Computed values

* Nb$_3$W$_3$C$_5$ (Cm): PET-MAD-S 1.6 (machine-learned potential) E$_{form}$ -0.31 eV per atom
* ZrPtS$_2$Se$_2$ (Pm): DFT (LDA) (remark: doubtful: it includes the strain energy of another functional's geometry) E$_{form}$ -0.96 eV per atom